First-principles data

When a (110)-oriented RuTi₅ surface [P4/mmm] (slab thickness = 4.3 Å) is calculated with DFT (r2SCAN), the average distance from each atom to its closest neighbor is 2.550 Å, the film thickness t from the outermost nuclear positions is 2.035 Å and the shortest interatomic distance is 2.484 Å.
When a Ni substitutional on Pt (site 3 of 4) in AuPt₉Fe₂ [P4/mmm] (sublattice concentration 1/36) is calculated with DFT (r2SCAN), the DOS near EF (about ±0.4 eV) is 0.709 states/eV per atom, the spin polarization around the Fermi energy is -13.46 %, the cell spin magnetic moment is 40.83 μB and the max. atomic spin moment ms is 3.576 μB.
We ran PET-OMat-S (machine-learned potential) on Cu₂MgGeSe₄ [I4̄2m] and found that its heat of formation is -0.49 eV per atom.
We ran DFT (r2SCAN) on a neutral Ag vacancy (site 3 of 3) in Sc6Ag5Bi [Immm] (24-atom cell) and found that its average nearest-neighbor outward relaxation at the defect site is -0.014 Å and its displacement d_max of the most displaced host atom is 0.094 Å.
When Co₂Sc₇Se₂ [Imm2] is calculated with DFT-PBEsol (remark: without LO-TO splitting), the highest-frequency Γ mode without LO–TO splitting is 268 1/cm.
We ran DFT (r2SCAN) on the (110) surface of Lu2ZrO5 [Cmcm] (7.6 Å film) and found that its specific surface energy is 0.94 J m⁻².
When ZnCu₂SiSe₄ [Fmm2] is calculated with hybrid DFT (HSE06), the optical absorption threshold at 10 per micron is 2.798 eV, the optical reflectance for 589 nm light is 23.00 %, the index of refraction n for 589 nm light is 2.835, the optical extinction coefficient at a wavelength of 589 nm is 0.145, the index of refraction n for 193 nm light is 2.491 and the optical extinction coefficient at a wavelength of 193 nm is 1.660.
We ran HISS on a (010)-oriented Zn₃MgSeTe₃ surface [Cm] (slab thickness = 10.7 Å) and found that its calculated band gap is 3.06 eV.
We ran HISS on Al₃FeMn₂ [P4/mmm] and found that its DOS near EF (about ±0.4 eV) is 0.317 states/eV per atom, its spin polarization around the Fermi energy is -45.88 % and its max. atomic spin moment ms is 3.894 μB.
We ran DFT (r2SCAN) on a (001)-oriented La₃NPSb surface [P2₁/m] (slab thickness = 9.2 Å) and found that its electron affinity (EA) is 2.55 eV.
When an Ag substitutional on Zn (site 5 of 7) in Zn₁₁HfMg [P1̄] (sublattice concentration 1/22) is calculated with hybrid DFT (HSE06), the DOS near EF (about ±0.4 eV) is 0.208 states/eV per atom.
We ran HSE06+D3(BJ) on an O substitutional on S (site 3 of 3) in Pt₅S₃Se₅Te₂ [P3m1] (sublattice concentration 1/9) and found that its DOS near EF (about ±0.4 eV) is 0.123 states/eV per atom.